Simulation summary

Q: What does GGA-PBE give for RbKHgO$_{2}$ (Cmcm) (remark: doubtful: it includes the strain energy of another functional's geometry)?
A: The energy of mixing from K2HgO2 and Rb2HgO2 in the I4/mmm structure is 7.586 meV/atom.